DFT results

Formula  Theory  ρ<sub>calc</sub> [g/cm³]  E<sub>coh</sub> [eV per atom]  Total density of states (TDOS) at E<sub>F</sub> [per eV per atom]  experimental value
B1 lanthanum monosulfide  r²SCAN  5.56  5.88  0.586  density 5.61 g/cm³ (cubic, 298 K), cohesive energy 281 kcal/mol, or 6.093 eV per atom (298 K)